Mg- and W-codoped o-Hf$_{0.5}$Zr$_{0.5}$O$_2$ (Pca2₁), Mg at 6.25% and W at 6.25% of the cation sublattice, zero stress, single Hf$_{14}$Zr$_{14}$Mg$_2$W$_2$O$_{64}$ SQS, homogeneous polarization switching via Pbcm, O ions crossing the cation planes by HSE06 on r2SCAN+rVV10 geometries (remark: not checked against measurements) → switching barrier 163.2 meV per formula unit
Y- and Nb-codoped o-ZrO$_2$ (Pca2₁), Y at 6.25% and Nb at 6.25% of the cation sublattice, (001) film with ε$_{xx}$ = ε$_{yy}$ = +2% in the film plane, one Zr$_{28}$Y$_2$Nb$_2$O$_{64}$ SQS supercell, homogeneous reversal via space group Pbcm, O atoms traversing the cation planes by r2SCAN+rVV10 (remark: not checked against measurements) → switching barrier 135.0 meV per formula unit, energy of the reversed state relative to the start, with the dopants left in place 0.6 meV per formula unit, spontaneous polarization (half the charge switched along c) 71.0 μC/cm²
Pca2₁ HfO$_2$ with 12.5% Sc on cation sites, compensated by vacancies on 3.12% of O sites, +2% biaxially strained (111) film, disorder represented by a single Hf$_{28}$Sc$_4$O$_{62}$ SQS, concerted polarization flip, polar and spacer layers exchanging roles by LDA (remark: not checked against measurements) → switching barrier 47.1 meV per formula unit, energy of the reversed state relative to the start, with the dopants left in place 31.2 meV per formula unit, spontaneous polarization (half the charge switched along c) 44.9 μC/cm²
Y- and Nb-codoped o-HfO$_2$ (Pca2₁), Y at 6.25% and Nb at 6.25% of the cation sublattice, 0% biaxially strained (001) film, disorder represented by a single Hf$_{28}$Y$_2$Nb$_2$O$_{64}$ SQS, concerted polarization flip, polar and spacer layers exchanging roles by HSE06 on r2SCAN+rVV10 geometries (remark: not checked against measurements) → switching barrier 60.9 meV per formula unit
Mg- and Nb-codoped o-HfO$_2$ (Pca2₁), Mg at 6.25% and Nb at 12.5% of the cation sublattice, zero stress, single Hf$_{26}$Nb$_4$Mg$_2$O$_{64}$ SQS, homogeneous polarization switching via Pbcm, O ions crossing the cation planes by LDA (remark: not checked against measurements) → switching barrier 157.4 meV per formula unit, energy of the reversed state relative to the start, with the dopants left in place 4.5 meV per formula unit, spontaneous polarization (half the charge switched along c) 68.7 μC/cm²
Pca2₁ HfO$_2$ with 6.25% Lu on cation sites, compensated by vacancies on 1.56% of O sites, uniform switching through the tetragonal structure, (111) film, ε$_{biax}$ = 0%, one quasirandom Hf$_{30}$Lu$_2$O$_{63}$ cell by LDA (remark: not checked against measurements) → switching barrier 60.6 meV per formula unit, energy of the reversed state relative to the start, with the dopants left in place 10.3 meV per formula unit, spontaneous polarization (half the charge switched along c) 52.3 μC/cm²
polar orthorhombic (Pca21) Hf0.5Zr0.5O2 with Ga on 12.5% of the cation sites and compensating vacancies on 3.12% of the O sites, (001) film at 0% biaxial strain, one quasi-random Hf14Zr14Ga4O62 cell, lowest unconstrained path found for polarization reversal in 32 formula units by HSE06 on r2SCAN+rVV10 geometries (remark: not checked against measurements) → switching barrier 75.8 meV per formula unit
ZrO$_2$:(Y,H) in the polar Pca2₁ phase, 6.25% cation-site Y and 3.12% anion-site H, no applied stress, one quasirandom Zr$_{30}$Y$_2$O$_{62}$H$_2$ supercell, lowest-energy route found for polarity inversion of 32 f.u., path unconstrained by r2SCAN+rVV10 (remark: not checked against measurements; its saddle is one of uniform reversal) → switching barrier 37.9 meV per formula unit